1. Ba2GeBi2 (C2/m, monoclinic), (010) surface, 9.2-Å-thick slab: GGA-PBEsol (remark: doubtful) E_vac − EF 3.16 eV
2. lead dioxide (PbO2) (Pnma, orthorhombic), (100) surface, 12.2-Å-thick slab: MS-B86bl DOS near EF (about ±0.2 eV) 0.122 states/eV per atom
3. Fe9Co2Pt (P4/mmm, tetragonal), neutral Vac(Co), supercell size: 24 atoms: r2SCAN meta-GGA DOS near EF (about ±0.4 eV) 0.506 states/eV per atom, spin polarization near the Fermi level -48.34 %, total magnetization of the cell 56.58 Bohr magnetons, largest local magnetic moment (spin contribution) 3.070 Bohr magnetons
4. Si5Ge4Sn (C2, monoclinic), neutral Sn(Si) (next to 1 Ge, 2 Si and 1 Sn), pure-element reservoirs, 40-atom supercell: HSE06 hybrid DFT (remark: doubtful: it includes the strain energy of another functional's geometry) defect formation energy 0.38 eV
5. MnFeHfSi2 (I-4m2, tetragonal): r2SCAN meta-GGA net magnetization 0.71 Bohr magnetons per atom
6. Y3PdZn2 (P4/mmm, tetragonal), neutral Vac(Pd), supercell size: 24 atoms: r2SCAN meta-GGA mean outward relaxation of the nearest neighbours around the defect 0.003 Å, largest displacement of a host atom 0.013 Å
7. Hg2Zn3S4Se (Cm), (010) surface, 3.9 Å film: r2SCAN meta-GGA VBM depth below vacuum 6.06 eV
8. Pd2Zn5 (P4/mbm): MACE-MPA-0 (machine-learned potential) elastic stiffness coefficient c44 27.89 GPa, VRH Poisson's ratio 0.328, longitudinal wave velocity of the polycrystalline aggregate 4.301 km/s, transverse elastic wave velocity in the polycrystal 2.176 km/s, Debye temperature from elastic constants 291.4 K
9. SnGeSi4 (P-3m1, trigonal), neutral Ge(i), pure-element reservoirs, 36-atom supercell: PET-OMat-S (machine-learned potential) defect formation energy 2.55 eV
10. RbLiCdS2 (I-4m2), neutral Li vacancy, 25-atom cell: WC computed largest spacing between adjacent energy levels near the Fermi level 1.922 eV, computed energy gap between occupied and unoccupied states 0.000 eV
11. GaBAl3N5 (Cm): MS-B86bl me* 0.38 m_e
12. SnInS2Br (P21/m, monoclinic), 2D sheet, 1L nanosheet: DFT-LDA computed direct gap Eg,dir 1.702 eV
13. vanadium ditelluride (VTe2) (R3m, rhombohedral), 2D sheet, 1L nanosheet: HSE06+D3(BJ) largest local magnetic moment (spin contribution) 1.479 Bohr magnetons
14. Pd8Au (I4/mmm, tetragonal), (100) surface, 16.5-Å-thick slab: WC E_vac − EF 4.77 eV
15. Co3Pt2Ni4, (100)-oriented film, ~11 Å thick, indexed on the ordered crystal's axes, outermost Ni replaced by Ru: r2SCAN meta-GGA E_vac − EF 4.57 eV
16. Zr3Ti2Sb3 (P63/mcm, hexagonal), W(Ti), 1/8 substitution: GGA-PBEsol substitutional energy 1.99 eV